BaPd5Si2 (Immm) by r²SCAN (remark: metallic, and in good metals electrons carry most of the heat) => K/μ 2.38, longitudinal wave speed c_L 4.22 km s⁻¹, v_t 2.19 km s⁻¹, average sound velocity 2.45 km s⁻¹, T_D 278 K, lower limit of lattice thermal conductivity 0.69 W/m-K
NiPtCrO6 (P-31c) by r²SCAN+U => shear modulus 73.7 GPa, modulus of elasticity in tension 193 GPa, Poisson ratio 0.31, density ρ 7.34 g/cc, B 163 GPa, universal anisotropy 0.58